{"formula": "Pd2Si", "sg": "P-62m", "case": "W migration by the interstitial mechanism", "xc": "r2SCAN", "Bader charge of W in the lowest-energy configuration [e]": 0.54, "magnetic moment of the tungsten atom in the minimum-energy configuration [Bohr magnetons]": 0, "ground-state relaxation volume [Å^3]": 21.0, "closest W-Si contact in the lowest-energy structure [Å]": 2.47, "closest W-Pd contact in the lowest-energy structure [Å]": 2.82}
{"formula": "bare GaAs (110) substrate", "case": "W atom (in F5W; bonded to 5 F, and to As of the surface) of the adsorbed product of the step WF6 → WF5* + F*, at a coverage of 0.74/nm²", "xc": "r2SCAN on r2SCAN+rVV10 geometries", "remark": "the product may have lower forms; less sure, as electrons probably drifted into a level that the hole pulls down", "Bader charge of W with the core hole (hole charge included) [e]": 2.60, "gain in QTAIM electron population of the adsorbate due to the core hole (exaggerates the charge transfer)": 1.02}
{"formula": "clean W(110)", "case": "surface W atom (bonded to H and 10 W; level with the adsorbate-free surface's top heavy atom; one of 2 alike) beside intact adsorbed Ti(NMe2)4, at a coverage of 0.88/nm²", "xc": "r2SCAN on r2SCAN+rVV10 geometries", "remark": "at best metastable, as a reacted form is lower", "atoms-in-molecules (AIM) charge on W in the ground state [e]": 0.00, "Bader charge of W with the core hole (hole charge included) [e]": -0.58}
{"formula": "an extra W atom in amorphous Al3O3N", "case": "charge +3, mean over cells", "xc": "r2SCAN", "remark": "a learned potential made the glass; an electronic state is unsure", "Bader charge of W at the highest-energy point of the migration path [e]": 1.73, "M_tot at the migration TS [Bohr magnetons]": 3, "nearest-neighbor distance of W at the transition state of migration [Å]": 1.94, "transition-state strain energy of the glass matrix for migration [eV]": 7.76}
{"formula": "Al₂O₃ (amorphous) between the (110) faces of two tungsten electrodes", "case": "W atom (bonded to 9 W at 2.68 to 3.21 Å and 1 Al at 2.78 Å; in the electrode's outer plane) in a stack", "xc": "r2SCAN", "remark": "one small model of the interface; the stack has a lower, rebuilt form", "tungsten net charge from Bader partitioning of the ground-state density [e]": -0.18}
{"formula": "clean Pt(111)", "case": "W atom (in Cl3W; bonded to 3 Cl, and to 3 Pt of the surface) of the adsorbed product of the step WCl4* → WCl3* + Cl* (earlier: WCl5 dissociates at its bond to Cl), at a coverage of 0.94/nm²", "xc": "r2SCAN on r2SCAN+rVV10 geometries", "remark": "the program warned about the relaxation's electronic state; the product may have lower forms", "atoms-in-molecules (AIM) charge on W in the ground state [e]": 1.93, "Bader charge of W with the core hole (hole charge included) [e]": 1.44, "gain in QTAIM electron population of the adsorbate due to the core hole (exaggerates the charge transfer)": 1.28}
{"formula": "bare Cu(111)", "case": "W atom (in Cl4W; bonded to 4 Cl, and to 4 Cu of the surface) of the adsorbed product of the step WCl5 → WCl4* + Cl*, coverage 1.14 per nm²", "xc": "r2SCAN on r2SCAN+rVV10 geometries", "remark": "may be in another magnetic state; the product may have lower forms", "atoms-in-molecules (AIM) charge on W in the ground state [e]": 1.47, "Bader charge of W with the core hole (hole charge included) [e]": 1.10, "local spin moment ms(W) in the ground state [Bohr magnetons]": -0.01, "local spin moment of W in the presence of the core hole [Bohr magnetons]": 1.80, "gain in QTAIM electron population of the adsorbate due to the core hole (exaggerates the charge transfer)": 1.22}
{"formula": "molybdenite (MoS₂)", "sg": "P6₃/mmc", "case": "W_Mo–O_S center, 2H polytype, at the measured lattice, charge 0, atom: W with 1 O at 2.05 Å and 5 S at 2.39 to 2.41 Å, part of the defect", "xc": "r2SCAN", "QTAIM atomic charge of W in the ground state [e]": 1.56}
{"formula": "bare Ir(111)", "case": "W atom (bonded to 4 N, and to Ir of the surface) of intact adsorbed W(NtBu)2(NMe2)2, coverage 0.63 per nm²", "xc": "r2SCAN on r2SCAN+rVV10 geometries", "atoms-in-molecules (AIM) charge on W in the ground state [e]": 2.20, "Bader charge of W with the core hole (hole charge included) [e]": 1.81, "gain in QTAIM electron population of the adsorbate due to the core hole (exaggerates the charge transfer)": 1.00}
{"formula": "MoC", "sg": "P-6m2", "case": "W on Mo's site", "xc": "r2SCAN", "QTAIM atomic charge q(W) [e]": 1.51, "local magnetic moment on W [Bohr magnetons]": 0, "relaxation volume [Å^3]": 0.2, "minimum W-C distance [Å]": 2.19, "minimum W-Mo distance [Å]": 2.82}
{"formula": "additional tungsten atom in the amorphous TiO₂ matrix", "case": "charge state q = +6, arithmetic mean over cells", "xc": "r2SCAN", "remark": "a learned potential made the glass; a saddle is unconfirmed", "Bader charge of W at the highest-energy point of the migration path [e]": 3.06, "M_tot at the migration TS [Bohr magnetons]": 0.0, "nearest-neighbor distance of W at the transition state of migration [Å]": 1.75, "transition-state strain energy of the glass matrix for migration [eV]": 15.52}
{"formula": "one excess W atom in amorphous carbon hydrogenated to 36 at.% H", "case": "in the +2 charge state, mean over the most stable site of each cell", "xc": "r2SCAN", "remark": "the glass is a bond-switching model; an electronic state is unsure", "electrons lost by W according to Bader charge analysis [e]": 1.54, "total spin magnetic moment [Bohr magnetons]": 1}
{"formula": "MoP", "sg": "P6̄m2", "case": "tungsten interstitial migration", "xc": "r2SCAN", "Bader charge of W in the lowest-energy configuration [e]": 0.92, "magnetic moment of the tungsten atom in the minimum-energy configuration [Bohr magnetons]": 0, "ground-state relaxation volume [Å^3]": 25.5, "closest W-P contact in the lowest-energy structure [Å]": 2.42, "closest W-Mo contact in the lowest-energy structure [Å]": 2.87}